DFT results

amorphous In-Ga-O with In:Ga = 3:1, In atom (bonded to 5 O; to 6 O without the defect; 2.59 Å from the defect) at an O vacancy with one H 3.6 Å away (charge -1; as H on metal; the missing O was bonded to 3 In and 1 Ga; the metals nearest to the vacant site are Ga at 1.3 Å, In at 1.7 Å, In at 2.6 Å, In at 2.6 Å and In at 3.7 Å) / LAK on r2SCAN geometries (remark: such values missed their lab check, which had only other elements; a learned potential made the glass; metals trap two of the electrons, and in HSE06 such forms are almost never as stable as charge +1) / quadrupole coupling C_Q of ¹¹⁵In: -149 MHz
amorphous InGaZnO$_{4}$ quenched at 3 K/ps, In atom (neighbours O at 2.19, 2.20, 2.20, 2.29 and 2.63 Å; H at 1.76 Å; nearest metal Zn at 3.03 Å; 1.76 Å from the defect) at an O vacancy holding two H (charge 0; as two H on metals; the missing O was bonded to 2 In and 2 Zn; nearest metals In at 2.0 Å, Zn at 2.0 Å, Zn at 2.2 Å, In at 2.7 Å and Ga at 3.3 Å) / LAK on r2SCAN geometries (remark: such values missed their lab check, which had only other elements; a learned potential made the glass) / quadrupole coupling C_Q of ¹¹⁵In: -327 MHz / field-gradient asymmetry η: 0.38